crystal & case & method & remark & ν̃_harm [cm⁻¹] \\
\hline
α-cristobalite SiO2(101) with 4.9 single silanols per nm² & loss peak (mostly the O-H stretch of weakly hydrogen-bonded OH bonded to Si) in the infrared difference spectrum (after less before, reacting groups only, field normal to the surface, 20 cm-1 line width) of the step O-HfCl3* + H2S → O-HfCl2(SH)* + HCl (earlier: HfCl4 binds at O-H and loses Cl as HCl), 1.6 nm² cell & r2SCAN+rVV10 & such values missed their lab check in r2SCAN+rVV10; the product may have lower forms & 3634 \\
Si(110) covered with hydrogen except at the reacting site & band of the rock of NH2 bonded to Si (one mode per cell) at the reacting site after the step NH3(g) → NH2* + H* (at two bonded surface atoms (bare Si and bare Si)), cell area 1.3 nm² & GGA-PBEsol & the product may have lower forms & 816 \\